Computed values

NaMg2AlSe4 [I-42m], (100) surface, slab thickness = 9.4 Å | BLYP+D3 | calculated direct gap E_g,dir 1.749 eV